DFT results

rhombohedral Ca₃Mg₂Ag₇ (R3̄m, rhombohedral)
functional: r2SCAN
unscreened Drude ħω_p: 5.26 eV
lowest bare plasma energy over all polarisations: 4.77 eV
lowest-energy plasmon: 3.74 eV
width of the transparency window above the plasmon: 0.00 eV
Q_LSP (−ε′/ε″) at 633 nm: 3.0
solar-weighted absorptance of an optically thick sample: 16 %

rhombohedral Mg₂Ni₃Ga₂ (R3̄m, rhombohedral)
functional: r2SCAN
unscreened Drude ħω_p: 5.15 eV
lowest bare plasma energy over all polarisations: 4.95 eV
lowest-energy plasmon: 14.72 eV
Q_LSP (−ε′/ε″) at 633 nm: 0.56
solar-weighted absorptance of an optically thick sample: 38 %
visible light transmission (VLT) through a 10 nm film: 38 %

cubic Ti₂RhAl (F4̄3m, cubic)
functional: r2SCAN
unscreened Drude ħω_p: 2.72 eV
lowest-energy plasmon: 16.35 eV
solar-weighted absorptance of an optically thick sample: 46 %
visible light transmission (VLT) through a 10 nm film: 14 %
average interband contribution to Im(ε) in the 800–2500 nm range: 13

orthorhombic Ba₃Sn₄Bi₄ (Immm, orthorhombic)
functional: r2SCAN+rVV10
unscreened Drude ħω_p: 2.91 eV
lowest bare plasma energy over all polarisations: 2.23 eV
lowest-energy plasmon: 11.01 eV
solar-weighted absorptance of an optically thick sample: 46 %
visible light transmission (VLT) through a 10 nm film: 21 %
bandwidth of hyperbolic dispersion: 0.00 eV

orthorhombic LaZnAl (Ima2, orthorhombic)
functional: r2SCAN
unscreened Drude ħω_p: 2.06 eV
lowest bare plasma energy over all polarisations: 1.88 eV
lowest-energy plasmon: 12.39 eV
Q_LSP (−ε′/ε″) at 633 nm: 0.02
solar-weighted absorptance of an optically thick sample: 40 %
visible light transmission (VLT) through a 10 nm film: 18 %

tetragonal Ni₅Zn₂Ga (I4/mmm, tetragonal)
functional: r2SCAN
unscreened Drude ħω_p: 4.21 eV
lowest bare plasma energy over all polarisations: 3.76 eV
lowest-energy plasmon: 14.98 eV
Q_LSP (−ε′/ε″) at 633 nm: 0.62
solar-weighted absorptance of an optically thick sample: 36 %
visible light transmission (VLT) through a 10 nm film: 31 %

tetragonal CaPtP (I4₁md, tetragonal)
functional: r2SCAN
unscreened Drude ħω_p: 3.31 eV
lowest bare plasma energy over all polarisations: 2.35 eV
lowest-energy plasmon: 14.57 eV
Q_LSP (−ε′/ε″) at 633 nm: 0.46
solar-weighted absorptance of an optically thick sample: 47 %
visible light transmission (VLT) through a 10 nm film: 46 %

Sc2RhCuGa4 (Amm2)
functional: r2SCAN
unscreened Drude ħω_p: 3.88 eV
lowest bare plasma energy over all polarisations: 3.13 eV
lowest-energy plasmon: 14.72 eV
Q_LSP (−ε′/ε″) at 633 nm: 0.05
solar-weighted absorptance of an optically thick sample: 44 %
visible light transmission (VLT) through a 10 nm film: 26 %

orthorhombic NbV₂W₃Mo₆ (Cmmm, orthorhombic)
functional: r2SCAN
unscreened Drude ħω_p: 6.54 eV
lowest bare plasma energy over all polarisations: 6.13 eV
lowest-energy plasmon: 10.90 eV
Q_LSP (−ε′/ε″) at 633 nm: 0.08
solar-weighted absorptance of an optically thick sample: 34 %
visible light transmission (VLT) through a 10 nm film: 16 %

tetragonal Ir₅In₂Sn₅ (I4mm, tetragonal)
functional: r2SCAN
unscreened Drude ħω_p: 2.64 eV
lowest bare plasma energy over all polarisations: 2.53 eV
lowest-energy plasmon: 14.79 eV
solar-weighted absorptance of an optically thick sample: 51 %
visible light transmission (VLT) through a 10 nm film: 28 %
bandwidth of hyperbolic dispersion: 0.00 eV

CaYIn2Te4 (P2/m)
functional: r2SCAN+rVV10
unscreened Drude ħω_p: 1.74 eV
lowest bare plasma energy over all polarisations: 1.36 eV
lowest-energy plasmon: 14.19 eV
solar-weighted absorptance of an optically thick sample: 67 %
visible light transmission (VLT) through a 10 nm film: 44 %
bandwidth of hyperbolic dispersion: 0.00 eV

orthorhombic ordered Ba₀.₅Sr₀.₅Au₂ (Immm, orthorhombic)
functional: r2SCAN
unscreened Drude ħω_p: 4.37 eV
lowest bare plasma energy over all polarisations: 3.39 eV
lowest-energy plasmon: 7.55 eV
Q_LSP (−ε′/ε″) at 633 nm: 0.00
solar-weighted absorptance of an optically thick sample: 50 %
visible light transmission (VLT) through a 10 nm film: 39 %

La2RhZn (P21/m)
functional: r2SCAN
unscreened Drude ħω_p: 3.18 eV
lowest bare plasma energy over all polarisations: 2.94 eV
lowest-energy plasmon: 10.92 eV
Q_LSP (−ε′/ε″) at 633 nm: 0.26
solar-weighted absorptance of an optically thick sample: 39 %
visible light transmission (VLT) through a 10 nm film: 30 %

tetragonal Nb₅Pt₄Cu (P4/mmm, tetragonal)
functional: r2SCAN
unscreened Drude ħω_p: 5.91 eV
lowest bare plasma energy over all polarisations: 4.34 eV
lowest-energy plasmon: 13.78 eV
Q_LSP (−ε′/ε″) at 633 nm: 0.27
solar-weighted absorptance of an optically thick sample: 35 %
visible light transmission (VLT) through a 10 nm film: 17 %

orthorhombic La₃Rh₄Sb₄ (Immm, orthorhombic)
functional: r2SCAN
unscreened Drude ħω_p: 2.36 eV
lowest bare plasma energy over all polarisations: 2.19 eV
lowest-energy plasmon: 13.68 eV
solar-weighted absorptance of an optically thick sample: 52 %
visible light transmission (VLT) through a 10 nm film: 28 %
bandwidth of hyperbolic dispersion: 0.00 eV

Ti9ZnIn2 (P4/mmm)
functional: r2SCAN
unscreened Drude ħω_p: 2.65 eV
lowest bare plasma energy over all polarisations: 2.44 eV
lowest-energy plasmon: 14.88 eV
Q_LSP (−ε′/ε″) at 633 nm: 0.18
solar-weighted absorptance of an optically thick sample: 44 %
visible light transmission (VLT) through a 10 nm film: 24 %

tetragonal Ba₂HfNbN₄ (P4mm, tetragonal)
functional: r2SCAN
unscreened Drude ħω_p: 2.71 eV
lowest bare plasma energy over all polarisations: 2.28 eV
lowest-energy plasmon: 12.11 eV
solar-weighted absorptance of an optically thick sample: 73 %
visible light transmission (VLT) through a 10 nm film: 85 %
bandwidth of hyperbolic dispersion: 0.00 eV

tetragonal Ti₂Co₂Au (P4/mbm, tetragonal)
functional: r2SCAN
unscreened Drude ħω_p: 2.70 eV
lowest bare plasma energy over all polarisations: 2.48 eV
lowest-energy plasmon: 11.76 eV
solar-weighted absorptance of an optically thick sample: 42 %
visible light transmission (VLT) through a 10 nm film: 17 %
bandwidth of hyperbolic dispersion: 0.00 eV

CaMg2Au2Zn2 (R-3m)
functional: r2SCAN
unscreened Drude ħω_p: 6.21 eV
lowest bare plasma energy over all polarisations: 4.76 eV
lowest-energy plasmon: 9.18 eV
Q_LSP (−ε′/ε″) at 633 nm: 1.9
solar-weighted absorptance of an optically thick sample: 25 %
visible light transmission (VLT) through a 10 nm film: 47 %

orthorhombic Hf₃Ni₂Cu (Cmmm, orthorhombic)
functional: r2SCAN
unscreened Drude ħω_p: 4.85 eV
lowest bare plasma energy over all polarisations: 4.52 eV
lowest-energy plasmon: 15.68 eV
Q_LSP (−ε′/ε″) at 633 nm: 0.15
solar-weighted absorptance of an optically thick sample: 40 %
visible light transmission (VLT) through a 10 nm film: 36 %

cubic HfCo₄Ir (F4̄3m, cubic)
functional: r2SCAN
unscreened Drude ħω_p: 3.21 eV
lowest-energy plasmon: 17.58 eV
Q_LSP (−ε′/ε″) at 633 nm: 0.26
solar-weighted absorptance of an optically thick sample: 37 %
visible light transmission (VLT) through a 10 nm film: 23 %
average interband contribution to Im(ε) in the 800–2500 nm range: 62

orthorhombic La₅PdSn₂ (Pbam, orthorhombic)
functional: r2SCAN
unscreened Drude ħω_p: 1.62 eV
lowest bare plasma energy over all polarisations: 1.16 eV
lowest-energy plasmon: 11.91 eV
Q_LSP (−ε′/ε″) at 633 nm: 0.01
solar-weighted absorptance of an optically thick sample: 47 %
visible light transmission (VLT) through a 10 nm film: 31 %

tetragonal CaAg₂Zn₄ (I4/mmm, tetragonal)
functional: r2SCAN
unscreened Drude ħω_p: 5.45 eV
lowest bare plasma energy over all polarisations: 5.18 eV
lowest-energy plasmon: 10.73 eV
Q_LSP (−ε′/ε″) at 633 nm: 0.41
solar-weighted absorptance of an optically thick sample: 32 %
visible light transmission (VLT) through a 10 nm film: 28 %

cubic Sr₄MgNb₃O₁₂ (Im3̄m, cubic)
functional: r2SCAN
unscreened Drude ħω_p: 2.18 eV
lowest-energy plasmon: 1.05 eV
width of the transparency window above the plasmon: 2.72 eV
solar-weighted absorptance of an optically thick sample: 80 %
visible light transmission (VLT) through a 10 nm film: 96 %
average interband contribution to Im(ε) in the 800–2500 nm range: 0.08